When the Cu_{Hf} defect in hafnium(IV) silicate (HfSiO₄) (I4₁/amd) (spin-polarized, total moment 1 μB at charge state -2 and 0 μB at charge state -3) is calculated with r2SCAN meta-GGA (remark: such barriers missed their lab check, and real ones can be far lower), the electron capture barrier E_b (classical, CCD, initial charge state q = -2) is 0.16 eV and the activation barrier for capture of an electron at charge -2, Marcus model is 0.13 eV.
We ran r2SCAN meta-GGA on a Ga atom (neighbours O at 1.83, 1.84, 1.84 and 1.87 Å; nearest metal Zn at 3.07 Å) in a-In–Ga–Zn–O with cation ratio In:Ga:Zn = 1:1:4 (pristine, quenched model 5) (remark: not checked against measurements; a learned potential made the glass) and found that its Ga 1s binding energy shift in the initial-state approximation, relative to the Ga mean in the pristine film is 0.17 eV.
When the cleavage of the Si–Si bond in the Si cluster model Si(SiH₃)(OH)₂-SiH₃ by aqueous OH⁻ (1 extra explicit H2O, 1 M etchant, associative mechanism) is calculated with ωB97M-V/C-PCM//B3LYP-D4 (remark: this method missed its lab check; with so few waters the separated reactants lie too high, so the etchant seems too reactive), the Gibbs energy change ΔG for forming the prereaction complex from the separated reactants at 25 °C is -42.4 kJ/mol, the first transition-state Gibbs energy referenced to infinitely separated reactants (silicon–oxygen bond formation and 2 hydrogen transfers, 25 °C) is -2.9 kJ/mol, the free-energy difference at 25 °C (first intermediate, an adduct, minus separated reactants) is -41.0 kJ/mol, the relative Gibbs energy of TS2 (Si-Si cleavage, 25 °C, separated reactants = 0) is -33.8 kJ/mol, the Gibbs energy of the 2nd intermediate with respect to the infinitely separated reactants at 25 °C (bond ruptured, new group attached to the centre) is -71.4 kJ/mol and the relative Gibbs energy of the third transition state (hydrogen transfer, 25 °C, separated reactants = 0) is -55.4 kJ/mol.
When the reactant complex of the gas-phase protolysis Ir(acac)(cod) + (CH3)3CNH2 → Ir((CH3)3CNH)(cod) + Hacac (singlet; Hacac: acetylacetone (enol), acac: acetylacetonate, cod: 1,5-cyclooctadiene) is calculated with ωB97X-D3(BJ), the S − S(separated reactants) at 298 K and 1 bar is -187.3 J/(mol K) and the Hirshfeld charge of the first reactant fragment is -0.19 e.
We ran rev-vdW-DF2 on the reaction SiHOC(CF3)(CHC(CF3)(O))* → hfac* + SiH* on Ir(100) (hfac: hexafluoroacetylacetonate) (remark: this method missed its lab check) and found that its activation barrier relative to the adsorbed reactant is 0.40 eV.
When the gas-phase ligand exchange TaHBr4 + AlH3 → TaH2Br3 + AlH2Br is calculated with PW6B95-D3(BJ)//ωB97X-D3(BJ) (remark: not checked against measurements), the ΔH_r(T = 298 K) is -15.8 kJ/mol.
We ran ωB97X-D3(BJ) on the gas-phase protolysis MoCp2Cl2 + HCl → MoCpCl3 + CpH and found that its S(products) − S(reactants) at 298 K and 1 bar is 60.1 J/(mol K) and its zero-point energy correction to the reaction enthalpy is 1.2 kJ/mol.
When Be on Al's site next to Ti on Al's site in wurtzite AlN (P63mc) (charge -1, spin 1/2, about Cs symmetry, nucleus: Al with 4 N at 1.88 to 1.90 Å, 2.94 Å from the atom with the most spin, mean of 2 alike) is calculated with PBEsol on HSE06 geometries, the Voronoi spin population of the atom is 0.008 electrons.
When a free-standing (101) film of 8 cation layers cut from non-polar orthorhombic (Pbcn) HfO2 (indexed on a 4.9 × 5.7 × 5.2 Å cell, with 2 H2O taken up on each face per 41 Å² cell) is calculated with r²SCAN on r²SCAN+rVV10 geometries (remark: not checked against measurements), the formation energy relative to monoclinic P21/c bulk and gas-phase H₂O at 0 K is 199.0 meV per cation and the relative energy of the parent bulk polymorph, referenced to bulk monoclinic P21/c is 92.7 meV per cation.
We ran RPBE on r²SCAN geometries on amorphous Ta₃₉Al₁₄N₄₇ with one Ta atom replaced by Sn (avg. over sites) (remark: not checked against measurements; a learned potential made the glass; some hops don't start from their lowest state; sites were chosen for an easy hop of the host's atom) and found that its attractive interaction energy with a neighbouring Ta vacancy (negative if repulsive) is 0.08 eV, its vacancy exchange barrier with a neighboring Ta vacancy is 0.55 eV and its vacancy-hop activation energy relative to Ta self-diffusion (migration barrier difference minus binding energy) is -0.97 eV.
We ran DFT (PBEsol) on diffusive transport of nitrogen along the Σ5[001](210) symmetric tilt GB in tungsten (bcc) (remark: the same calculation in r2SCAN missed its lab check) and found that its interstitial N migration energy along [001] is 0.95 eV and its interstitial N migration energy along [12̄0] is 1.92 eV.
When the reaction HBr* → Br* + H* on Al-terminated γ-TiAl(110) precovered with 7.3 Br per nm² (in-plane cell area 1.37 nm²) is calculated with rev-vdW-DF2 (remark: the layer has a lower arrangement that the search missed; the surface itself rearranges; the layer rearranges into a lower form than its reference; may include a further rebuilding of the surface; a lower path, on which other bonds change too, may exist), the breaking Br-H bond distance at the TS is 1.67 Å, the modulus of the imaginary harmonic frequency of the transition structure on a rigid slab is 543 1/cm, the net QTAIM charge on the adsorbate in the transition state is -0.44 e and the ΔE_ZPE‡ for the forward reaction is -0.10 eV.
We ran rev-vdW-DF2 on solid Hf(C7H7)(C5H5) (C7H7 has SMILES C1=CC=C[CH-]C=C1) (molecular crystal, s.g. Pnma, 4 formula units per unit cell, hypothetical, zirconium-analogue packing) (remark: this method missed its lab check on differences between like compounds; melting and decomposition are ignored; this method overstates metal-organics' vapor pressures, on average over tenfold; a very soft mode may overstate the entropy and pressure; this functional's sublimation energies depend on the pseudopotentials) and found that its vapour pressure at 100 °C expressed as log₁₀(p/Pa) is 0.7.
We ran optB88-vdW on rev-vdW-DF2 geometries on an ordered monolayer of the aminosilane C15H36N2Si (O-H* + R-SiMe2(NMe2) → O-SiMe2R* + HNMe2, R = 11-aminoundecyl) on β-Si₃N₄(0001) substrate with 6.0 OH sites/nm² and 6.0 NH sites/nm² (coverage 2 molecules nm⁻², 1 per surface cell) (remark: not checked against measurements; the uncoated surface has a lower, rebuilt form) and found that its grafting energy per molecule from the vapour onto the ungrafted surface (favourable when negative) is -2.14 eV.
When H loss from SiHCl₃* to give SiCl₃* and H* on the Si-terminated (101̄2) facet of TaSi₂ already carrying 7.9 Br adatoms per nm² (in-plane cell area 1.53 nm²) is calculated with r²SCAN+rVV10//rev-vdW-DF2 (remark: the same calculation in rev-vdW-DF2 missed its lab check on clean surfaces' barriers; the surface itself rearranges; the layer has a lower arrangement that the search missed; the barrier may be too high, as the path starts above the reactants' lowest state; the layer rearranges into a higher form than its reference, and a lower one may exist; may include a further rebuilding of the surface), the activation barrier relative to the adsorbed reactant is 2.56 eV.
We ran LAK on r²SCAN geometries on an O atom (bonded to 4 Ga at 1.87 to 2.23 Å) in amorphous gallium-zinc oxide (5:1 Ga:Zn) (pristine, quenched model 8) (remark: such values missed their lab check; a learned potential made the glass) and found that its oxygen-17 quadrupolar coupling C_Q is 4.18 MHz.